Computed values

crystal, system, method, remark, Bader charge of N (ground state) [e], "Bader charge of N (with the core hole, counting its charge) [e]"
β-Si3N4(0001) surface with 6.0 NH2 and 6.0 NH groups per nm², "surface N atom (bonded to 2 H and Si, and to Hf of the adsorbate; 0.1 Å above the adsorbate-free surface's top heavy atom) beside the adsorbed product of the step N-Hf(NMe2)3* + NH3 → N-Hf(NH2)(NMe2)2* + HNMe2 (earlier: Hf(NMe2)4 binds at N-H and loses NMe2 as HNMe2), coverage 0.67 per nm²", r2SCAN on r2SCAN+rVV10 geometries, the product may have lower forms, -1.61, -1.44